Simulation summary

formula & space group & system & functional & remark & result \\
\hline
clean Si(111)-2x2, adatom model & - & reaction Si(SiH3)4(g) → Si(SiH3)3* + SiH3* (dissociative adsorption; Si(SiH3)3 goes to the Si adatom and SiH3 to the Si rest atom) at an adatom and the nearest rest atom (bare Si and bare Si), 1.54 nm² surface cell & RPBE//r2SCAN+rVV10 & r2SCAN+rVV10 missed its lab check on barriers & activation barrier (from the adsorbed state) 0.36 eV; transition-state energy (relative to the separated reactants) 0.71 eV; reverse barrier 2.06 eV; overall barrier (largest rise from any state to a later one) 0.71 eV \\
a free-standing (001) film of 6 cation layers cut from polar orthorhombic (Pca21) ZrO2 & - & polar axis c, with 1 × (O added as a peroxide) on each face per 27 Å² cell, faces named by its polarization as cut & HSE06 on r2SCAN+rVV10 geometries & not checked against measurements; the film left that phase as it relaxed, and what it became depends on the search; rough, as the bare film leaves this phase & energy change from the bare film (per O added as a peroxide, taking up O2, negative if favorable) 0.269 eV \\
Ni(PF$_3$)$_4$* → Ni(PF$_3$)$_3$* + PF$_3$* on the (110) face of NiAl, Al/Ni-terminated, with 4.9 C$_2$H$_5$ nm⁻² preadsorbed & - & surface cell area 1.64 nm² & RPBE//rev-vdW-DF2 & no saddle was found on the path & energy of the proposed path's top relative to the gas-phase reactant 1.80 eV; energy of the proposed path's top less that on the clean surface, both relative to the gas 0.14 eV \\
tetragonal HfSiO$_4$ & No. 141 & boron at the silicon position complexed with phosphorus at the silicon position, charge +1, spin 1/2, about Cs symmetry, nucleus: Hf with 8 O at 2.06 to 2.32 Å, 2.32 Å from the atom with the most spin & PBEsol on HSE06 geometries & - & net spin on the atom (in its Voronoi cell) -0.006 electrons \\
amorphous In-Ga-Zn oxide (In:Ga:Zn = 1:1:4) & - & Zn atom (bonded to 4 O at 1.92 to 2.05 Å) (the higher in coupling of 2 such), defect-free, quenched sample 5 & r2SCAN & such values missed their lab check; a learned potential made the glass & quadrupole coupling C_Q of ⁶⁷Zn 13.7 MHz; field-gradient asymmetry η 0.38 \\
zinc blende GaN with Be on 12.5% of the cation sites and Ge on 12.5% of the cation sites & - & stress-free, one quasi-random Ga36Be6Ge6N48 cell & r2SCAN+rVV10 & not checked against measurements & energy relative to the wurtzite phase -15.4 meV per formula unit \\
gaseous Ru(NMe2)2 & - & name: bis(dimethylamido)ruthenium & G0W0@ωB97X-D3(BJ)//ωB97X-D3(BJ) & not checked against measurements & binding energy of occupied level 19 (counted from the highest, with levels of like energy grouped) 27.0 eV \\
orthorhombic RhSi & No. 62 & sulfur trapped by the silicon vacancy, S coordinated by 6 Rh and 2 Si, vacancy formation energy included, S from H$_2$S releasing H$_2$, removed Si referenced to elemental Si & RPBE on rescaled r2SCAN geometries & not checked against measurements & solution energy (without zero-point energy) 1.84 eV; solution energy (with zero-point energy from r2SCAN) 1.76 eV \\
gaseous SiCl2(py) & - & name: dichloro(pyridine)silicon & G0W0@ωB97X-D3(BJ)//ωB97X-D3(BJ) & not checked against measurements & binding energy of occupied level 17 (counted from the highest, with levels of like energy grouped) 21.9 eV; binding energy of occupied level 18 (counted from the highest, with levels of like energy grouped) 23.7 eV; binding energy of occupied level 19 (counted from the highest, with levels of like energy grouped) 24.4 eV; binding energy of occupied level 20 (counted from the highest, with levels of like energy grouped) 25.5 eV; binding energy of occupied level 21 (counted from the highest, with levels of like energy grouped) 26.5 eV; binding energy of occupied level 22 (counted from the highest, with levels of like energy grouped) 30.7 eV \\
in-diffusion of B at Mo/Si-terminated tetragonal MoSi$_2$(110) & - & 1.9 B/nm², most stable site at depth ≤ 2.15 Å → most stable site at 2.15–4.3 Å depth & RPBE + harmonic transition-state theory on rescaled rev-vdW-DF2 geometries and vibrations & not checked against measurements; metastable, as a structure with a displaced host atom lies lower; the saddle leads to a state with a displaced host atom & log10 of the rate constant in s⁻¹ (200 °C) -6.6; log10 of the rate constant in s⁻¹ (300 °C) -3.2; log10 of the rate constant in s⁻¹ (400 °C) -0.8 \\
amorphous mixed oxide of indium, gallium and zinc in the atomic proportions 1:3:2 & - & O atom (bonded to 1 In and 2 Zn; to 2 In and 2 Zn without the defect; 3.48 Å from the defect) at interstitial H (charge -1; as a hydroxyl; nearest metals Zn at 2.6 Å, Zn at 2.7 Å, Ga at 2.7 Å, In at 2.8 Å and Ga at 2.9 Å) & r2SCAN & such values missed their lab check; a learned potential made the glass; metals trap two of the electrons, and in HSE06 such forms are almost never as stable as charge +1; the sign means little, as η is near 1 & quadrupole coupling C_Q of ¹⁷O 1.92 MHz; field-gradient asymmetry η 0.91 \\
4H-SiC & - & gallium at the silicon position complexed with oxygen at the carbon position, 4H polytype, charge 0, spin 1/2, on the hexagonal site of Si and the quasi-cubic site of C, about C1 symmetry, nucleus: Si with 4 C at 1.88 to 1.89 Å, 2.9 Å from the atom with the most spin & r2SCAN on HSE06 geometries & - & net spin on the atom (in its Voronoi cell) 0.028 electrons \\
amorphous mixed oxide of indium, gallium and zinc in the atomic proportions 3:1:2 & - & H atom (of a hydroxyl; nearest O at 0.980 and 2.15 Å; its O has Zn at 2.11 Å (which has 4 O), In at 2.17 Å (5 O), In at 2.34 Å (6 O)) at interstitial H (charge +1; as a hydroxyl; nearest metals Zn at 2.4 Å, In at 2.5 Å, Zn at 2.7 Å, In at 2.8 Å and Ga at 2.8 Å) & LAK on r2SCAN geometries & such values missed their lab check, which had only other elements; a learned potential made the glass & quadrupole coupling C_Q of ²H 0.253 MHz; field-gradient asymmetry η 0.05 \\
cubic zinc-blende AlN with 16.7% of the cations substituted by B and 16.7% by Gd & - & zero pressure, one Al$_{32}$B$_8$Gd$_8$N$_{48}$ SQS & r2SCAN & not checked against measurements; sensitive to the k-mesh or electronic state & energy relative to the wurtzite phase 59.9 meV per formula unit \\
amorphous HfO2 with 6.7 F per nm² & - & Hf atom (bonded to 3 N and 5 C, and to F of the surface) of intact adsorbed HfCp(NMe2)3, coverage 0.84 per nm² & HSE06 ΔSCF on r2SCAN+rVV10 geometries & not checked against measurements; one small patch, and a learned potential made the glass; the surface is metastable, as it has a lower form; less sure for a transition metal in a compound & core-level Hf 4f7/2 binding-energy shift (relative to Hf bonded to 3 N and 5 C in gaseous HfCp(NMe2)3) 1.68 eV \\
wurtzite AlN & P63mc & Ti on Al's site next to Y on Al's site, charge 0, spin 1/2, about Cs symmetry, nucleus: Y with 5 N at 2.16 to 2.90 Å, part of the defect, 3.14 Å from the atom with the most spin & HSE06 & hardly checked against measurements for such a metal; the isotropic part lacks core polarization & isotropic ⁸⁹Y hyperfine coupling a 2.07 MHz; axial ⁸⁹Y hyperfine coupling b (A∥ = a + 2b) -0.81 MHz \\